Computed values

When Cs2Pd2PtSe4 (Fmmm) (+1.5% (010) biaxial strain) is calculated with r²SCAN+D3(BJ), the strain-induced change in total energy is 1.455 meV atom⁻¹ and the mean in-plane normal stress in the tension-positive convention is 0.521 GPa. We ran PBEsol on CdHg4SeTe4 (R3m) (+3% biaxial strain in the (11-20) plane) and found that its strain-induced change in total energy is 12.16 meV atom⁻¹ and its mean in-plane normal stress in the tension-positive convention is 1.961 GPa. When Cs2LiAlCl6 (Fm-3m) (+0.75% (111) biaxial strain) is calculated with PET-OMAD-S+D3(BJ) (machine-learned potential), the strain-induced change in total energy is 0.534 meV atom⁻¹ and the mean in-plane normal stress in the tension-positive convention is 0.474 GPa. We ran r²SCAN+D3(BJ) on AgBS2 (C2/c) (-3% biaxial strain in the (001) plane, other dimensions held) (remark: doubtful: it relaxed to a cell whose proportions differ from the given one's by over 8%) and found that its strain-induced change in total energy is 14.80 meV atom⁻¹ and its mean in-plane normal stress in the tension-positive convention is -4.553 GPa. We ran HSE06 on SnTaNbO6 (Cm) (+1% biaxial strain in (001), no Poisson relaxation) and found that its strain-induced change in total energy is 2.163 meV atom⁻¹ and its mean in-plane normal stress in the tension-positive convention is 2.265 GPa. We ran r2SCAN on MgPbSn2Te4 (P2/m) (+3% (001) biaxial strain) and found that its strain-induced change in total energy is 11.48 meV atom⁻¹ and its mean in-plane normal stress in the tension-positive convention is 1.878 GPa. We ran SevenNet-l3i5 (machine-learned potential) on Ca4N2ClI (R-3m) (-2.4% (11-20) biaxial strain) and found that its strain-induced change in total energy is 8.754 meV atom⁻¹ and its mean in-plane normal stress in the tension-positive convention is -2.842 GPa. When Ba2BeN2 (I4/mmm) (ε_[100] = +1.5%, uniaxial) is calculated with MACE-MPA-0 (machine-learned potential), the strain-induced change in total energy is 0.896 meV atom⁻¹ and the uniaxial stress (tension positive) is 0.924 GPa. We ran LDA on zinc-blende SiGe (F-43m) (+3.6% uniaxial strain along [001]) and found that its strain-induced change in total energy is 9.679 meV atom⁻¹ and its uniaxial stress (tension positive) is 4.247 GPa. When ZnTe (P6_422) (+2.4% (11-20) biaxial strain) is calculated with WC, the strain-induced change in total energy is 9.928 meV atom⁻¹ and the mean in-plane normal stress in the tension-positive convention is 2.633 GPa. We ran LDA on Al2PAs (P-4m2) (ε_[001] = -2.4%, uniaxial) and found that its strain-induced change in total energy is 2.968 meV atom⁻¹ and its uniaxial stress (tension positive) is -1.793 GPa. When Pt2Au3 (R-3m) (+1% biaxial strain in the (0001) plane) is calculated with MACE-MPA-0 (machine-learned potential), the strain-induced change in total energy is 2.341 meV atom⁻¹ and the mean in-plane normal stress in the tension-positive convention is 2.134 GPa.